First-principles data

According to r2SCAN, Ti₄Zn₂O (311) (space group Fd3̄m) has a surface energy per unit area of 1.98 J/m².